silicon dangling bond back-bonded to three silicon atoms near the interface of SiO₂ with Si(001) (model #3), 0.8 Å into the Si from interface 2, total charge 0, reaction: Si• + HF → Si-F + H / r2SCAN + transition-state theory with a kT/h prefactor (remark: one path at one site in one model; the released atom ends up bonded, not free; not checked against measurements) / log10 of the zero-point-corrected forward rate per second (at 125 °C) 2.1 / log10 of the zero-point-corrected forward rate per second (at 400 °C) 6.7
near-interface Si dangling bond backed by three Si, HfSiO₄ on Si(001), 0.5 Å into the Si from interface 2, the lower (001) face of Si against HfSiO4, total charge 0, reaction: Si-Cl + H2O → Si-OH + HCl / r2SCAN+rVV10 + transition-state theory with a kT/h prefactor (remark: one path at one site in one model; more than one step, with one saddle converged; not checked against measurements) / log10 of the zero-point-corrected forward rate per second (at 125 °C) -4.3 / log10 of the zero-point-corrected forward rate per second (at 400 °C) 3.0
near-interface Ge dangling bond backed by three Ge, GeO₂ on Ge(001), 1.5 Å into the Ge from interface 2, total charge 0, reaction: Ge• + HF → Ge-F + H / r2SCAN + transition-state theory with a kT/h prefactor (remark: one path at one site in one model; the released atom ends up bonded, not free; not checked against measurements) / log10 of the zero-point-corrected forward rate per second (at 125 °C) -4.3 / log10 of the zero-point-corrected forward rate per second (at 400 °C) 3.0 / log10 of the zero-point-corrected reverse rate per second (at 125 °C) 8.3 / log10 of the zero-point-corrected reverse rate per second (at 400 °C) 10.4